formula & space group & functional & result \\
\hline
Sn3As4 & P-43m & M08-SO & calculated band gap 2.3 eV \\
Ca$_2$NH & #166 & r²SCAN & formation energy -0.9 eV/atom \\
Ca$_2$RhLiN & #123 & r²SCAN & density of states within about 0.2 eV of the Fermi level 0.487 states/eV per atom; Drude plasma energy (mean over directions) 4.057 eV; Drude plasma energy (in the basal plane) 2.519 eV; Drude plasma energy (along c) 6.058 eV; resistivity times mean free path, ρλ (mean over directions) 15.38 10⁻¹⁶ Ω m²; resistivity times mean free path, ρλ (in the basal plane) 35.76 10⁻¹⁶ Ω m² \\
ZrRuPdGa & #216 & PET-OMat-S (machine-learned potential) & volume 16 Å³/atom \\